Computed values

Mn2GdSi2 (100) [I4/mmm], slab thickness = 3.9 Å / PBEsol+DMFT / largest screened d-shell local moment in the paramagnetic phase: 2.917 Bohr magnetons / largest instantaneous d-shell moment m_inst: 3.205 Bohr magnetons
ordered CdSe0.8Te0.2 [I-4] / GAM (remark: doubtful: it includes the strain energy of another functional's geometry) / formation energy from the elements: -0.5 eV/atom
MoTa3Si2 (110) [Fmm2], slab thickness = 8.7 Å / vdW-DF3-opt2 / vacuum work function: 4.3 eV
ordered W0.25Mo0.75SeTe [Cm], 2D sheet, 2L / HLE16 (remark: doubtful) / EA: 6.2 eV
GaMg2 [P63/mmc], In-for-Mg substitution, sublattice concentration 1/36 / MS0 / DOS near E_F (about ±0.4 eV): 0.367 states/eV per atom
Ge2C [I41/amd], neutral interstitial Ge, 30-atom simulation cell, C-rich chemical potentials / r2SCAN-L (remark: doubtful: it includes the strain energy of another functional's geometry) / defect formation enthalpy ΔH_f: 2.1 eV
Bi2Ba2O2Te3 [C2/m] / hybrid DFT (HSE06) (remark: doubtful: it includes the strain energy of another functional's geometry) / formation energy from the elements: -1.5 eV/atom
Cd2ZnTe3 [Cc], (010) surface, 13.5 Å film / r2SCAN+D3(BJ)-ATM / EA: 3.8 eV
CsAuH3 [I4/mmm], (100) surface, 9.3 Å film / hybrid DFT (HSE06) / EA: 1.8 eV
Ag6AsPS6 [R3] / rSCAN (remark: doubtful: it includes the strain energy of another functional's geometry) / formation energy from the elements: -0.2 eV/atom
MoTi2V2C5 [R3m] / DFT (r2SCAN) / DOS near E_F (about ±0.4 eV): 0.437 states/eV per atom
SrLa3Zn2 [P4/mmm], (101) surface, 7.2 Å film / hybrid DFT (HSE06) (remark: doubtful: it includes the strain energy of another functional's geometry) / γ_surf: 0.8 J/m^2